Simulation summary

Zr₂Ti₄TaMoGe₄ (I4mm) / optB88-vdW (remark: doubtful: it includes the strain energy of another functional's geometry) / energy of formation -0.49 eV per atom